{"compound": "YInGe2O7", "space_group": "C2, monoclinic", "system": "-1% isotropic strain within the (001) plane", "method": "DFT (PBEsol)", "lowest zone-center optical phonon frequency (negative if imaginary) [cm^-1]": 63.02, "average electronic part of the relative permittivity": 3.760, "static refractive index n(0) averaged over directions": 1.939}